Simulation summary

compound; symmetry; method; result
K2Lu(CO3)(PO4); P21/m; r2SCAN; "abs(CQ) for Lu 539 MHz; max. NQR freq. (Lu) 112 MHz; electric field gradient Vzz at C 2.95 ×10²¹ V/m²; electric field gradient asymmetry η at the carbon nucleus 0.39; electric field gradient Vzz at P -1.20 ×10²¹ V/m²; electric field gradient asymmetry η at the phosphorus nucleus 0.12"
monoclinic CeTl₂GeSe₄; P2/m; r2SCAN+rVV10; VB1–VB2 splitting 0.58 eV
hexagonal Pd₂CaB; P6₂22; r2SCAN; "Bader partial charge averaged over Ca sites 1.41 e; Bader partial charge averaged over Pd sites -0.69 e; Bader partial charge averaged over B sites -0.04 e"
LiH2Cl; Amm2; r2SCAN+rVV10 shifted to the HSE06 gap; "RI (long-wavelength limit) 1.44; high-frequency dielectric constant 2.08; 589 nm refractive index 1.46; birefringence Δn at long wavelengths 0.042; double refraction for 589 nm light 0.043; V-number 54"